Compound  System  Theory  Remark  Result
bare NiO(100)  etch step CF3I(g) → CF3 (near the surface, with no covalent bond to it) + I (on 2 Ni) (CF3I breaking its C-I bond), 1.38 nm² cell  transition-state theory on r2SCAN+rVV10  not checked against measurements; a structure isn't fully relaxed; no Hubbard U  log10 of the pseudo-first-order rate constant in s⁻¹ per free site, from the gas at 1 Torr and 25 °C -5.5; log10 of the pseudo-first-order rate constant in s⁻¹ per free site, from the gas at 1 Torr and 250 °C -2.3; log10 of the pseudo-first-order rate constant in s⁻¹ per free site, from the gas at 1 Torr and 600 °C -0.4; common logarithm of the elementary-step rate constant in s⁻¹ at 25 °C, referenced to the adsorbed state -4.5; common logarithm of the elementary-step rate constant in s⁻¹ at 250 °C, referenced to the adsorbed state 3.2; common logarithm of the elementary-step rate constant in s⁻¹ at 600 °C, referenced to the adsorbed state 7.2
β-Si<sub>3</sub>N<sub>4</sub>(0001) slab with 6.0 NH<sub>2</sub> and 6.0 NH surface sites per nm²  reaction N-H* + Si2H6 → N-SiH2(SiH3)* + H2 (first ligand exchange), simulation box cross-sectional area: 1.50 nm2  transition-state theory on rev-vdW-DF2//r2SCAN+rVV10  r2SCAN+rVV10 missed its lab check on barriers  log_10 r for barrier crossing from the gas phase (r in s⁻¹ per unoccupied site, p = 1 Torr, T = 100 °C) -12.0; log_10 r for barrier crossing from the gas phase (r in s⁻¹ per unoccupied site, p = 1 Torr, T = 200 °C) -9.2; log_10 r for barrier crossing from the gas phase (r in s⁻¹ per unoccupied site, p = 1 Torr, T = 300 °C) -7.3; log_10 r for barrier crossing from the gas phase (r in s⁻¹ per unoccupied site, p = 1 Torr, T = 400 °C) -6.0; decadic logarithm of the unimolecular rate constant (s⁻¹) for reaction of the adsorbed complex at 100 °C -4.5; decadic logarithm of the unimolecular rate constant (s⁻¹) for reaction of the adsorbed complex at 200 °C -1.1